First-principles data

According to HISS, L12 Rh3V (+2.4% [001] uniaxial strain) has a density of states within about 0.2 eV of the Fermi level of 0.355 states/eV per atom, a mean Fermi velocity of 6.874 10⁵ m/s, an energy relative to the unstrained cell of 8.149 meV/atom and a uniaxial stress, positive in tension of 8.384 GPa.